DFT results

At the r²SCAN level, LaAgCuIn3 (space group P-6m2) shows an atomic volume of 22.6 Å3/atom.
At the TPSS level, orthorhombic CsLaLuF$_7$ (space group No. 38) (remark: doubtful) shows a directionally averaged hole effective mass (harmonic mean) of 5.867 m_e.